Calculated properties

* Ca2ZrTiSi2O10 [P-1], interstitial H: HSE06 (remark: further charges may be stable) transition level above valence band (+1/0) 3.94 eV, transition level below conduction band (+1/0) 1.07 eV
* MoWSe₄ [No. 187], Mo/W site exchange, charge: 0: r2SCAN+rVV10 energy to exchange two nearby atoms -0.03 eV